Computed values

[SevenNet-0+D3(BJ) (machine-learned potential)] In2GaAlO6 (space group R-3): compression modulus = 150 GPa
[PET-OMat-S+D3(BJ) (machine-learned potential)] monoclinic In₂Sb₂S₃Te₃ (space group Cm): compression modulus = 32 GPa